{"compound": "4H-SiC", "system": "migration of the Hf interstitial, net charge +4", "method": "RPA+ on HSE06's orbitals", "remark": "this method missed its lab check", "barrier height for (0 0 1) in-plane migration [eV]": 2.14}